First-principles data

With r²SCAN+rVV10, we obtain for the CoGe(100)/tetragonal GeO2(110) interface (remark: this method failed a lab check: work of separation) an interface separation energy of 1.19 J m⁻². Calculations on a vertical MgAl2S4/MoSTe heterostructure of monolayers with HSE06 with r²SCAN's spin-orbit shift yield a theoretical bandgap of the bottom layer of 1.49 eV and a theoretical bandgap of the top layer of 3.02 eV. With r²SCAN+rVV10 with HSE06 band edges, we obtain for P42/mnm FeF2(101) on P42/mnm TiO2(100) a valence-band offset (film minus the substrate) of 1.28 eV and a conduction-band offset (film minus the substrate) of 1.62 eV. With r²SCAN+rVV10 with HSE06 band edges, we obtain for a ScPd3(100)/ThO2(111) stack, coincidence cell 3 (remark: this method failed a lab check: a barrier's change between two metals on one substrate) an n-type Schottky barrier of 2.95 eV and a p-type Schottky barrier of 3.08 eV. With r²SCAN+rVV10, we obtain for the PtCoO2(0001)/In2Ge2O7(010) interface (remark: this method failed a lab check: work of separation) an interface separation energy of 2.73 J m⁻². Calculations on the SrSb2O6(11-20)/SrMg2N2(0001) interface with r²SCAN+rVV10 yield an interface separation energy of 1.85 J m⁻², a shortest interatomic distance across the interface of 1.94 Å and an interfacial dipole energy of 1.93 eV. With r²SCAN+rVV10, we obtain for the TaO2(100)/TlBiTe2(0001) interface (remark: this method failed a lab check: work of separation) an interface separation energy of 0.327 J m⁻². With r²SCAN+rVV10, we obtain for the Ca(100)/CaGa2As2(10-14) interface (remark: this method failed a lab check: work of separation) an interface separation energy of 1.38 J m⁻². With HSE06 with spin–orbit coupling, we obtain for InxGa1−xAs (x = 0.5625)/In0.75Al0.25As0.625Sb0.375 on a (001) InAs substrate a conduction-band offset (second layer minus the first layer) of 0.414 eV, a valence-band offset (first layer minus the second layer) of -0.107 eV, a theoretical bandgap of the first layer of 0.208 eV and a theoretical bandgap of the second layer of 0.515 eV. With r²SCAN+rVV10, we obtain for Fm-3m YP(100) on P63/mmc Dy(10-10) an interface separation energy of 1.69 J m⁻², a shortest interatomic distance across the interface of 2.67 Å and an interfacial contact potential of 0.619 eV. Calculations on an a-Al0.5Er0.5O1.09N0.27/GaN stack with DFT (r2SCAN) (remark: a learned potential made the glass) yield a volumetric mass density of the gate dielectric of 6.29 g/cm³ and a high-frequency dielectric constant of the insulator of 3.61. With r²SCAN+rVV10 with HSE06 band edges, we obtain for Fm-3m Na2Se(110) on Fd-3m Si(111), fit 2 a valence-band offset (film minus the substrate) of -1.94 eV and a conduction-band offset (film minus the substrate) of -0.111 eV. With HSE06 with r²SCAN's spin-orbit shift, we obtain for a vertical Mg(OH)2/PbI2 heterostructure of monolayers a theoretical bandgap of the bottom layer of 2.54 eV and a theoretical bandgap of the top layer of 4.69 eV. With r²SCAN+rVV10 with HSE06 band edges, we obtain for a SmRh(100)/Gd3BiO3(20-1) stack (remark: this method failed a lab check: a barrier's change between two metals on one substrate; 4f levels left out) an n-type Schottky barrier of 0.951 eV and a p-type Schottky barrier of -0.329 eV. Calculations on the Rh(110)/NdCd(110) interface with r²SCAN+rVV10 yield an interface separation energy of 4.12 J m⁻², a shortest interatomic distance across the interface of 2.72 Å and an interfacial contact potential of 0.936 eV. With DFT (r2SCAN), we obtain for WC-type vanadium mononitride a shear modulus of elasticity of 279 GPa and a Young's modulus E of 664 GPa. Experiment gives VN (NaCl type, Fm-3m) a shear modulus of 142 GPa. Experiment gives VN (cubic, Fm-3m) a Young's modulus of 380 GPa (298 K). With r²SCAN+rVV10, we obtain for the ZrN(100)/LuIr2(100) interface an interface separation energy of 2.83 J m⁻², a shortest interatomic distance across the interface of 2.06 Å and an interfacial contact potential of -2.76 eV. Calculations on Pm-3m BaZrO3(100) on I4/mmm Sr2TiO4(001) with r²SCAN+rVV10 with HSE06 band edges yield a valence-band offset (film minus the substrate) of 0.109 eV and a conduction-band offset (film minus the substrate) of 1.25 eV. Calculations on the FeAl3Si2(100)/Nb3Si2(111) interface with r²SCAN+rVV10 yield an interface separation energy of 3.43 J m⁻², a shortest interatomic distance across the interface of 2.39 Å and an interfacial contact potential of 0.578 eV. Calculations on the CoGa(110)/cubic La2O3(110) interface with r²SCAN+rVV10 (remark: this method failed a lab check: work of separation) yield an interface separation energy of 1.08 J m⁻². Calculations on the NiSi2(111)/HoRh(110) interface with r²SCAN+rVV10 yield an interface separation energy of 3.08 J m⁻², a shortest interatomic distance across the interface of 2.31 Å and an interfacial contact potential of 0.972 eV. With r²SCAN+rVV10 with HSE06 band edges, we obtain for a Rh(100)/TiCoSb(100) stack (remark: this method failed a lab check: a barrier's change between two metals on one substrate) an n-type Schottky barrier of 0.712 eV and a p-type Schottky barrier of 0.688 eV. With r²SCAN+rVV10 with HSE06 band edges, we obtain for CuInTe2(110) grown on CuGaTe2(110) a valence-band offset (film minus the substrate) of -0.0253 eV and a conduction-band offset (film minus the substrate) of -0.394 eV. Calculations on Fm-3m TaN(100) on P213 RhSi(100) with r²SCAN+rVV10 yield an interface separation energy of 2.37 J m⁻², a shortest interatomic distance across the interface of 2.52 Å and an interfacial contact potential of -1.45 eV. Calculations on an a-YO1.09N0.27/4H-SiC stack with r²SCAN with hybrid band edges (remark: a learned potential made the glass) yield a valence band offset (barrier for holes from the semiconductor into the insulator) of 0.979 eV. With DFT (r2SCAN), we obtain for TiCrC2 (space group R-3m) (remark: the magnetic order is undecided) a largest atomic magnetic moment of 1.77 μB, a μ0M of 0.55 T, an absolute spin polarisation at the Fermi level of 70 % and an energy of the lowest non-ferromagnetic order relative to the ferromagnetic state of 1 meV per magnetic atom. With r²SCAN+rVV10, we obtain for a vertical MoSi2N4/phosphorene heterostructure of monolayers an adhesion energy of 19.2 meV Å⁻², a d_interlayer of 3.45 Å and an interface dipole potential step of -0.152 eV. Calculations on 1L antimonene on a Rh(111) electrode with r²SCAN+rVV10 with HSE06 band edges (remark: the sheet didn't stay whole; this method failed a lab check: a barrier's change between two contacts, against spectra) yield an n-type Schottky barrier of 0.981 eV and a p-type Schottky barrier of 0.489 eV. With r²SCAN+rVV10, we obtain for the NiSi(001)/Zr3N4(101) interface (remark: this method failed a lab check: work of separation) an interface separation energy of 2.63 J m⁻². Calculations on an YNi2(110)/CaCl2(110) stack with r²SCAN+rVV10 with HSE06 band edges (remark: this method failed a lab check: a barrier's change between two metals on one substrate) yield an n-type Schottky barrier of 1.60 eV and a p-type Schottky barrier of 5.45 eV. With r²SCAN with HSE06 band edges, we obtain for NbSn deposited on a-HfO2 (remark: a learned potential made the glass; doubtful) a p-type Schottky barrier of 3.58 eV. Calculations on the NiTe2(0001)/tetragonal MoO2(100) interface, coincidence cell 2 with r²SCAN+rVV10 yield an interface separation energy of 0.342 J m⁻², a shortest interatomic distance across the interface of 2.77 Å and an interfacial contact potential of -1.49 eV.